Simulation summary

Formula	Space group	System	Functional	Lowest optical phonon at the zone centre (negative if imaginary) [cm⁻¹]
SnCdSeTe	P4/mmm	lattice parameters set to SnGeSeTe values	GGA-PBE	-57.38